DFT results

| formula | symmetry | method | remark | electron effective mass m* [m_e] |
|---|---|---|---|---|
| Ga$_{2}$Se$_{5}$ | #12 | DFT-LDA | - | 0.17 |
| Cs$_{2}$BaI$_{4}$ | #12 | r²SCAN | - | 0.65 |
| Cd$_{3}$HgSe$_{2}$S$_{2}$ | #38 | GGA-PBEsol | doubtful: the gap is so narrow that the bands may be inverted | 0.03 |
| WMoSSe3 | P21/m | r2SCAN+D3(BJ)-ATM | doubtful | 0.85 |
| Cu₂ScAlSe₄ | Fmm2, no. 42 | GGA-PBEsol | - | 0.93 |
| Rb$_{2}$CdZn$_{2}$S$_{4}$ | #12 | GGA-PBEsol | - | 0.24 |
| MgHgZn6SeSTe6 | Cm | r²SCAN | - | 0.16 |
| MgCdZnSe$_{2}$S | #5 | DFT-LDA | - | 0.13 |